Simulation summary

With r²SCAN+U, we obtain for Bi2NiCrO6 (space group P21/c) a saturation magnetic polarisation Js of 0.40 T and a spin polarisation at the Fermi level of 100 %.

Calculations on CrAu7 (space group Fm-3m, cubic) with r²SCAN yield a saturation magnetic polarisation Js of 0.38 T and a spin polarisation at the Fermi level of -23 %.

With r²SCAN+rVV10, we obtain for C13H13ClCuN2O3 (space group P-1, triclinic) a saturation magnetic polarisation Js of 0.036 T.

With r²SCAN, we obtain for La3YCo2 (space group C2/m, monoclinic) a saturation magnetic polarisation Js of 0.023 T and a spin polarisation at the Fermi level of -2 %.